Task: estimate the r2SCAN result for HfTeO₅ (space group No. 14).
Answer: ρ_calc 7.60 g/cm3, decomposition energy (negative if stable) 36 meV atom⁻¹ and cohesion energy 5.41 eV atom⁻¹

Task: estimate the r2SCAN result for LaNi₂Si (space group No. 166).
Answer: E_f -0.66 eV atom⁻¹

Task: estimate the r²SCAN+D4 result for Ge2SeS (space group P21/m).
Answer: ρ_calc 4.71 g/cm3 and decomposition energy (negative if stable) 23 meV atom⁻¹

Task: estimate the r2SCAN result for Ba₂Y(BO₃)₂Cl (space group No. 11).
Answer: shear modulus G 32 GPa and Young's modulus of elasticity 85 GPa

Task: estimate the r²SCAN+rVV10 result for the BeO (110) surface (space group No. 223).
Answer: electron affinity χ from a semilocal functional 1.86 eV and semi-local DFT ionization potential (IP) 7.51 eV
As measured, BeO (P63mc) has an electron affinity of 1.5 eV.

Q: What does the study of a defect (r²SCAN, against HSE06's band edges) give for C incorporated on the O sublattice (C_O) in antiperovskite Ca₃SnO?
A: The energy of formation of the defect with the Fermi energy at the gap centre, in the growth limit that favours it is 1.15 eV.

Q: What does rev-vdW-DF2 give for Ta₃Te (space group No. 129)?
A: The total magnetic moment per atom is 0.00 μ_B/atom.

Q: What does HSE06 give for Ba₂Ti₃O₈ (space group No. 12)?
A: The computed smallest direct band-gap energy Eg,dir is 4.36 eV.